Simulation summary

According to r2SCAN meta-GGA, P2Se3Ti3 in P-62m, hexagonal has a density of states within about 0.2 eV of the Fermi level of 0.347 states/eV per atom. At the GGA-PBEsol level, CNbTa in P3m1, trigonal (+4.5% biaxial strain in (10-10), no Poisson relaxation) (remark: doubtful: the k-mesh, or the interpolation on it, may be too coarse) shows a density of states within about 0.2 eV of the Fermi level of 0.274 states/eV per atom. According to GGA-PBEsol, Na2Ni2CS in P4mm has a density of 3.360 g/cm³, a mean distance to the nearest neighbour of 2.288 Å, a lattice constant a of 3.553 Å, a lattice constant c of 8.120 Å and a mean distance from the Ni site to its 2 nearest neighbours of 1.894 Å. According to WC, NiSi2Ti in P4/mmm, tetragonal (+3% uniaxial strain parallel to [001]) has a density of states within about 0.2 eV of the Fermi level of 0.503 states/eV per atom. According to vdW-DF-cx, O6Pb2TiZr in Pmm2, orthorhombic has a calculated smallest direct gap of 2.573 eV. According to GGA-PBE, InAlAsP in Pmm2 has a volume of 24.8 Å³ per atom. According to rVV10, Br2Cl2MgMn in C2/m, monoclinic (remark: doubtful) has a hole mass (harmonic mean over directions) of 1.121 m_e. According to GGA-PBE, NbO6RuSr2 in I4/m, tetragonal (+1.6% biaxial strain in (001), no Poisson relaxation) has a net moment of 0.10 μB per atom.